First-principles data

α-cristobalite SiO2(101) with 4.9 single silanols per nm², band of the O-H stretch of hydrogen-bonded OH bonded to Si (the higher in wavenumber of 2 such; one mode per cell) at the reacting site before the step O-Ru(C5H5)(CO)2* + H2O → O-Ru(OH)(CO)2* + CpH (earlier: RuCpEt(CO)2 binds at O-H and loses Et as C2H6), 1.6 nm² cell by rev-vdW-DF2 (remark: such values missed their lab check in r2SCAN+rVV10) → harmonic vibrational wavenumber ν̃ 3459 cm^-1
Si impurity at the bcc-W Σ13(510)[001] STGB, 1 solute atom per 0.77 nm² by r²SCAN (remark: this method missed its lab check) → ΔE_seg for the most stable segregation site, bulk W substitutional reference (negative = attractive) -2.09 eV
a-In–Ga–Zn–O with cation ratio In:Ga:Zn = 3:2:1, O atom (neighbours Ga at 1.87 Å (which has 4 O), In at 2.08 Å (5 O), Zn at 2.08 Å (5 O), In at 2.20 Å (6 O)), sample 8, generated by quenching, no defect introduced by LAK ΔSCF on r2SCAN geometries (remark: not checked against measurements; a learned potential made the glass) → O 1s core-level binding energy shift relative to the O average in the defect-free film 0.58 eV
polar orthorhombic (Pca21) ZrO2, -1% biaxial strain relative to the polar phase's (101) plane, lowest-energy orientation for this phase by r2SCAN+rVV10 → mean qB(Zr) 2.69 e, mean qB(O) -1.34 e
(111) facet of SrF2, top Sr atom (originally bonded to 7 F) carrying 2 NMe2 (the surface has 2 F fewer), cell area 1.29 nm² by r2SCAN+rVV10 → atoms-in-molecules (AIM) Bader charge of Sr 1.67 e, total Bader charge of the ligands -1.61 e, outward shift of the Sr atom 0.05 Å, minimum Sr-surface bond length 2.48 Å, CN of Sr to the surface (remaining bonds, excluding ligands) 5
Bi-substituted Si3Ge (P-4m2, 0.521% of Si atoms replaced, dopant density 1.9×10²⁰ cm⁻³), ordered alloy, charge-neutral dopants repeated periodically, Si_2Ge_2-coordinated site, cell at the pristine-host r2SCAN lattice, site symmetry mm2 (C2v), spin-orbit omitted by LAK on r2SCAN geometries (remark: not checked against measurements; another form is close in energy, and other methods may prefer it) → free electrons per dopant 1
single Pb atom on free-standing monolayer 1H-MoTe2 with a single Mo vacancy by rev-vdW-DF2 on r2SCAN+rVV10 geometries (remark: not checked against measurements; leaving the opening costs more) → through-sheet diffusion barrier from the deepest site 1.60 eV
V_O in a-In-Sn-O (In:Sn = 1:1) by HISS (remark: a learned potential made the glass; not checked against measurements) → σ over sites of the lowest single-hop barrier for vacancy migration, charge +2 0.37 eV